First-principles data

| formula | space group | method | remark | energy of mixing from MnFe2Al3 and MnFe2In3 in the P4/mmm structure [meV/atom] |
|---|---|---|---|---|
| Mn2Fe4Al3In3 | I4/mmm | MACE-MPA-0 (machine-learned potential) | doubtful: the cell and its end members may not have kept one structure | 101.9 |